First-principles data

GGA-PBE predicts that the neutral Ir vacancy (V_Ir) (site 2 of 2) in orthorhombic TiIrO4 (Pmmm, no. 47) (24-atom cell, from the pure elements) has a formation energy of 3.55 eV.
GGA-PBE predicts that a neutral Si vacancy (site 5 of 5) in NbSi5C6 (P3m1) (48-atom cell, from the pure elements) has a formation energy of 5.28 eV.
MACE-MPA-0+D3(BJ) (machine-learned potential) predicts that a neutral Hf vacancy in HfO2 (P42/nmc) (48-atom cell, O-rich) has a formation energy of 5.12 eV.
r²SCAN gives a neutral H interstitial defect (H_i) in cubic magnesium monoxide (MgO) (F-43m, no. 216) (32-atom cell, O-rich) (remark: doubtful) a formation energy of 3.08 eV.
optB88-vdW predicts that a neutral Zr-on-Co antisite in Zr4CoAu (I422) (24-atom cell, from the pure elements) (remark: doubtful: it includes the strain energy of another functional's geometry) has a formation energy of 1.33 eV.
revTPSS predicts that a neutral Si vacancy (site 1 of 11) in GeSi11 (P3m1) (48-atom cell, Si-rich) (remark: doubtful: it includes the strain energy of another functional's geometry) has a formation energy of 2.69 eV.
PET-OMat-S (machine-learned potential) predicts that a neutral Ge interstitial in hexagonal-diamond Ge (P63/mmc) (48-atom cell, from the pure elements) has a formation energy of 2.43 eV.
PBE+D3(BJ) gives a neutral S antisite on the Mo site (S_Mo) in 2H-moly disulfide (under +1% of biaxial strain in the (0001) plane, 24-atom cell, Mo-rich) a formation energy of 7.23 eV.